Q: What does DFT (LDA) give for Cu on the Ag site (Cu_Ag) (site 2 of 4) in AgAl in Fmm2, No. 42 (1 in 12) (remark: doubtful: it includes the strain energy of another functional's geometry)?
A: The substitution energy is 0.1 eV.

Q: What does DFT-PBEsol give for W on the Ta site (W_Ta) (site 2 of 2) in Ta3Ti2VC6 in P-1, No. 2 (1 in 6)?
A: The substitution energy is 1.4 eV.

Q: What does r2SCAN+rVV10 give for Cu on the Pd site (Cu_Pd) in Co3Pt2Pd2Ni in P-4m2, No. 115 (1 in 8)?
A: The substitution energy is 0.3 eV.

Task: estimate the PET-OMat-S (machine-learned potential) result for Nb on the Fe site (Nb_Fe) in iron trigallide in P42/mnm, No. 136 (1 in 8).
Answer: substitution energy 1.6 eV

Task: estimate the PET-OMat-S (machine-learned potential) result for Ge substituting for Al in Fe5Al2Si in Fmmm (1 in 8).
Answer: substitution energy 0.5 eV

Q: What does DFT-HSE06 give for Sb on the Te site (Sb_Te) (site 4 of 4) in Ge7S2SeTe4 in Cm, No. 8 (1 in 12) (remark: doubtful: it includes the strain energy of another functional's geometry)?
A: The substitution energy is 1.1 eV.

Task: estimate the PET-MAD-S 1.6 (machine-learned potential) result for Ga substituting for Ir (site 1 of 2) in NbIr in Pmma (1 in 12).
Answer: substitution energy 0.8 eV

Q: What does DFT-r2SCAN give for P on the O site (P_O) in η-Ti4Cu2O (1 in 4)?
A: The substitution energy is 4.5 eV.

Task: estimate the DFT-r2SCAN result for P on the S site (P_S) in Mg4STe3 in Pmm2, No. 25 (1 in 4).
Answer: substitution energy 3.1 eV

Task: estimate the DFT-PBEsol result for C on the N site (C_N) in ZnHfN2 in I-42d, No. 122 (1 in 16).
Answer: substitution energy 4.1 eV

Task: estimate the BEEF-vdW result for Ni on the Si site (Ni_Si) (next to 3 Hf and 6 Pt) in Hf3Pt4Si4 in C2/m, No. 12 (1 in 12) (remark: doubtful: it includes the strain energy of another functional's geometry).
Answer: substitution energy 1.3 eV

Task: estimate the MACE-MPA-0 (machine-learned potential) result for Ga on the Ge site (Ga_Ge) (site 2 of 2) in Ge2ZrTiO6 in R3m, No. 160 (1 in 6).
Answer: substitution energy 0.5 eV

Task: estimate the DFT-HSE06 result for Sn substituting for Cd in chalcopyrite CdGeAs2 in I-42d (1 in 8) (remark: doubtful: it includes the strain energy of another functional's geometry).
Answer: substitution energy 1.8 eV

Task: estimate the MACE-MPA-0 (machine-learned potential) result for Li on the Zn site (Li_Zn) (site 2 of 2) in CaZn in P63/mmc, No. 194 (1 in 16).
Answer: substitution energy 0.6 eV

Q: What does GAM give for F on the C site (F_C) (6-fold site) in Nb2VCN2 in P3m1, No. 156 (1 in 8) (remark: doubtful: it includes the strain energy of another functional's geometry)?
A: The substitution energy is -1.4 eV.

Task: estimate the DFT-PBEsol result for Te on the Se site (Te_Se) (next to 2 Cd and 2 Zn) in CdZn3Se4 in Amm2, No. 38 (1 in 16).
Answer: substitution energy 0.8 eV